Simulation summary

r2SCAN predicts that the Ge interstitial near the interface between HfO2/SiO2 and Si0.75Ge0.25(001) strained to Si (0.3 Å into the Si0.75Ge0.25 from interface 4, the lower (001) face of Si0.75Ge0.25 against SiO2, bonded to 3 Ge + 2 Si at charge +2, bonded to 1 Ge + 1 H + 1 Si at charge -1) (remark: one site in one model; one charge is only metastable; the defect moves or rebonds away from this site; the same calculation in HSE06 missed its lab check) has a (+2/0) charge transition level above the VBM of Si0.75Ge0.25 of -0.46 eV, a (+1/0) charge transition level above the VBM of Si0.75Ge0.25 of -0.70 eV and a (0/-1) charge transition level above the VBM of Si0.75Ge0.25 of 1.11 eV.
r2SCAN predicts that N on Si's site near the interface of pseudomorphic Si0.75Ge0.25 on Si(001) (in the Si0.75Ge0.25, 0.3 Å away from interface 1) (remark: one site in one model; one charge is only metastable; the same calculation in HSE06 missed its lab check) has a (+1/0) charge transition level above the VBM of Si0.75Ge0.25 of -0.18 eV.
HISS gives a Si vacancy near the SiO2/Si0.75Ge0.25(110) interface (Si0.75Ge0.25 strained to Si) (6.5 angstroms inside the Si0.75Ge0.25 from interface 2, at a site with 2 Ge and 2 Si bonds) (remark: one site in one model; one charge is only metastable; a nearby site is lower; a lower state of another sort isn't counted; the defect moves or rebonds away from this site; the same calculation in HSE06 missed its lab check) a (-2/-3) charge transition level above the VBM of Si0.75Ge0.25 of 1.43 eV.